Computed values

Crystal & Space group & Case & measured & Functional & Remark & Electron effective mass [m_e] \\
\hline
La2ScAlO6 & R-3 & +1.6% biaxial strain in the (0001) plane, other dimensions held & - & DFT-PBEsol & doubtful & 2.30 \\
As$_{2}$Ga$_{5}$P$_{2}$Sb & Imm2 & - & - & DFT-r2SCAN & - & 0.08 \\
O$_{6}$PbSr$_{2}$Zr & Fm$\bar{3}$m & - & - & DFT-r2SCAN & - & 0.38 \\
Zn2Ga2O5 & P63/mmc & - & - & revPBE & - & 0.20 \\
PtS$_{4}$Ti & P2/m & - & - & GLLB-SC & doubtful & 0.69 \\
Cs2PbSnI6 & P4/m & - & - & DFT (LDA) & - & 0.12 \\
CaClF & P4/nmm & under biaxial strain of +1.5% in the (001) plane, other dimensions fixed & - & DFT-PBE & - & 0.74 \\
barium dititanate & C2/m & (001) in-plane biaxial strain of +3% & - & DFT-r2SCAN & - & 1.03 \\
GeLa$_{2}$MgO$_{6}$ & P4/mmm & - & - & DFT-PBEsol & - & 0.51 \\
LaO$_{8}$ScTa$_{2}$ & Cm & - & - & DFT-PBE & - & 1.50 \\
aluminum nitride & F$\bar{4}$3m & (111) in-plane biaxial strain of -1% & - & PW91 & - & 0.37 \\
10H-SiC & P3m1 & at 5 GPa & SiC (phase not stated) at ambient pressure: electron mass = 0.6 m_e & GLLB-SC & - & 0.48 \\
Ge3Si3N8 & C2 & - & - & GLLB-SC & - & 0.33 \\
InKLaO$_{6}$Ta & P4mm & - & - & DFT-PBE & doubtful & 0.45 \\
Al$_{3}$N$_{4}$Y & P$\bar{4}$3m & - & - & DFT-PBEsol & - & 0.26 \\
GeSi & P3m1 & shear strain of +1.5% between the [1$\bar{1}$00] and [0001] directions & - & DFT (LDA) & doubtful: the gap is so narrow that the bands may be inverted & 0.23 \\
Cl$_{2}$INa & R$\bar{3}$m & - & - & DFT-PBE & - & 1.25 \\
ClCu$_{2}$Li$_{2}$N & Immm & - & - & DFT-r2SCAN & doubtful & 0.48 \\
HfO$_{8}$Ti$_{3}$ & Cm & (010) in-plane biaxial strain of -1.2% & - & DFT-PBEsol & doubtful & 2.69 \\
ScNaK2F6 & P4/mmm, no. 123 & +1.6% (110) biaxial strain, out-of-plane dimension fixed & - & DFT (LDA) & doubtful & 4.43 \\
C$_{6}$GeSi$_{5}$ & P3m1 & under 4 GPa pressure & - & GFN1-xTB (tight binding) & - & 0.64 \\
CsLiOS & P3m1 & using the RbLiSO cell parameters & - & PBE+SOC & - & 0.66 \\
O$_{6}$PbSrZr$_{2}$ & Cmmm & - & - & WC & - & 0.60 \\
AlLa$_{2}$LuO$_{6}$ & P$\bar{6}$m2 & - & - & DFT-r2SCAN & - & 0.45 \\
Al$_{2}$InN$_{3}$ & Cmc2$_{1}$ & uniaxial strain ε = +0.75% along [001] & - & DFT-PBEsol & - & 0.23 \\
TlAsF6 & R-3 & on the lattice of KAsF6 & - & DFT-r2SCAN & doubtful & 0.96 \\
AlAs$_{2}$Ga$_{2}$Sb & Cm & - & - & SCAN & - & 0.06 \\
CuH$_{2}$KO$_{2}$ & C2 & - & - & DFT-r2SCAN & - & 0.88 \\
BaO$_{6}$SrZr$_{2}$ & Pmm2 & uniaxial strain ε = -1.5% along [001] & - & DFT-PBEsol & - & 0.52 \\
alpha-sodium molybdate & - & uniaxial strain ε = +1% along [001] & - & PBEsol+U & doubtful: the result may have an error that comes from the set-up or the analysis & 4.47 \\
CdMgSSe & P3m1 & - & - & GLLB-SC & - & 0.22 \\
Al$_{6}$N$_{8}$SiZn & Pm & - & - & DFT-r2SCAN & - & 0.30 \\